Calculated properties

ordered TaW₀.₅Mo₀.₅N₂ [P6̄m2, No. 187]; PBE; a-axis lattice constant: 2.886 Å; c-axis length: 11.70 Å
Sc₃Al₂InN₆ (scandium aluminum indium nitride) [Cm, No. 8]; optB86b-vdW (remark: doubtful: it includes the strain energy of another functional's geometry); E_form: -1.41 eV per atom